DFT results

Task: estimate the DFT (r2SCAN) result for a neutral Ge vacancy (5-fold site) in LaRuGe3 in I4mm (25-atom cell, from the pure elements).
Answer: defect formation energy 2.1 eV

Q: What does hybrid DFT (HSE06) give for a neutral Pd interstitial in PdNb2S6 in C2/m (27-atom cell, from the pure elements) (remark: doubtful: it includes the strain energy of another functional's geometry)?
A: The defect formation energy is -0.1 eV.

Q: What does hybrid DFT (HSE06) give for a neutral P-on-As antisite (site 2 of 6) in Ga4PAs3 in P3m1 (48-atom cell, from the pure elements) (remark: doubtful: it includes the strain energy of another functional's geometry)?
A: The defect formation energy is -0.1 eV.

Q: What does MACE-MPA-0 (machine-learned potential) give for a neutral C-site vacancy (V$_\text{C}$) (site 7 of 8) in ordered Hf$_{0.625}$Ti$_{0.375}$C in P1 (48-atom cell, from the pure elements)?
A: The defect formation energy is 0.7 eV.

Q: What does DFT (r2SCAN) give for a neutral N interstitial defect (N$_\text{i}$) in half-Heusler PtSbYb (24-atom cell, from the pure elements)?
A: The defect formation energy is 1.5 eV.

Task: estimate the r²SCAN+rVV10 result for a neutral P-site vacancy (V$_\text{P}$) in P$_{2}$Rh$_{5}$SnY in P4/mmm (36-atom cell, from the pure elements) (remark: doubtful: it includes the strain energy of another functional's geometry).
Answer: defect formation energy 3.9 eV

Q: What does hybrid DFT (HSE06) give for a neutral Ga vacancy in HgGaAlS3Se in P1 (35-atom cell, from the pure elements) (remark: doubtful: it includes the strain energy of another functional's geometry)?
A: The defect formation energy is 4.9 eV.

Q: What does DFT (r2SCAN) give for a neutral Li interstitial defect (Li$_\text{i}$) in AgCNO in R3m (32-atom cell, from the pure elements) (remark: doubtful: the cell's symmetry or starting geometry may have kept it from a lower structure)?
A: The defect formation energy is -0.9 eV.